First-principles data

Compound, Case, Theory, Nuclear quadrupole coupling constant (NQCC) of gallium-69 [MHz], Spin density integrated over the atom's Voronoi cell [electrons]
wurtzite GaN, "Li incorporated on the Ga sublattice paired with Mn incorporated on the Ga sublattice (Li_Ga–Mn_Ga), charge 0, spin 1, about Cs symmetry, nucleus: Ga with 4 N at 1.93 to 2.02 Å, 3.19 Å from the atom with the most spin", r2SCAN on HSE06 geometries, 20.1, 0.007